At the DFT-HSE06 level, cubic Zr4Bi3 (I-43d, no. 220) shows a DOS within ~0.4 eV of EF of 0.613 states/eV per atom.
At the TM level, La4RhPd (P4/mcc) shows a DOS within ~0.4 eV of EF of 1.185 states/eV per atom.
According to DFT (LDA), neutral aluminum on the arsenic site (site 1 of 2) in orthorhombic In2Al2NAs3 (Amm2, no. 38) (32-atom cell) has a DOS within ~0.4 eV of EF of 0.189 states/eV per atom.
According to DFT-HSE06, a sulfur-for-bromine substitution (site 3 of 4) in rhombohedral Sc7CBr12 (R3, no. 146) (1 in 24) has a DOS within ~0.4 eV of EF of 0.222 states/eV per atom.
At the DFT-r2SCAN level, an iron-for-copper substitution (site 2 of 5) in tetragonal Y2Cu7Al (P-4m2, no. 115) (1 in 28) shows a DOS within ~0.4 eV of EF of 0.521 states/eV per atom, a spin polarization near the Fermi level of -6.08 % and a maximum spin magnetic moment on a single atom of 2.979 μ_B.
According to TM, rhombohedral La2PtAl3 (R-3m, no. 166) has a DOS within ~0.4 eV of EF of 0.595 states/eV per atom.
At the DFT-r2SCAN level, Co4Pd3Ni3 (P3m1) shows a DOS within ~0.4 eV of EF of 0.989 states/eV per atom, a spin polarization near the Fermi level of -70.08 % and a maximum spin magnetic moment on a single atom of 2.135 μ_B.
At the HSE12s level, a neutral hafnium vacancy in rhombohedral HfSnS2 (R-3m, no. 166) (36-atom cell) shows a DOS within ~0.4 eV of EF of 0.298 states/eV per atom.
According to r²SCAN+SOC, hexagonal Zr3Rh2AuAl3 (P-62m, no. 189) has a DOS within ~0.4 eV of EF of 0.372 states/eV per atom.
At the DFT-r2SCAN level, a zinc-for-manganese substitution in cubic MnFe2Al (Fm-3m, no. 225) (1 in 8) (remark: not the ground state) shows a DOS within ~0.4 eV of EF of 0.930 states/eV per atom and a maximum spin magnetic moment on a single atom of 2.841 μ_B.
At the AM05 level, La3Co3Sb (P63/m) shows a DOS within ~0.4 eV of EF of 1.286 states/eV per atom, a spin polarization near the Fermi level of -43.41 % and a maximum spin magnetic moment on a single atom of 1.138 μ_B.
At the TPSS level, PdF3 (R-3c) shows a DOS within ~0.4 eV of EF of 0.521 states/eV per atom.
According to DFT-PBEsol, neutral iron on the titanium site in tetragonal TiFePt2 (P4/mmm, no. 123) (32-atom cell) (remark: doubtful) has a DOS within ~0.4 eV of EF of 0.570 states/eV per atom, a spin polarization near the Fermi level of -64.72 %, a total spin magnetic moment of the cell of 20.66 μ_B and a maximum spin magnetic moment on a single atom of 3.091 μ_B.
At the HSEsol+SOC level, orthorhombic Ni2AlSi3 (C2221, no. 20) shows a DOS within ~0.4 eV of EF of 0.154 states/eV per atom.
At the DFT-HSE06 level, triclinic Pt2Pd13 (P-1, no. 2) shows a DOS within ~0.4 eV of EF of 1.309 states/eV per atom.
According to DFT-HSE06, neutral oxygen at an interstitial site in cubic ScPt7 (Fm-3m, no. 225) (32-atom cell) has a DOS within ~0.4 eV of EF of 0.671 states/eV per atom.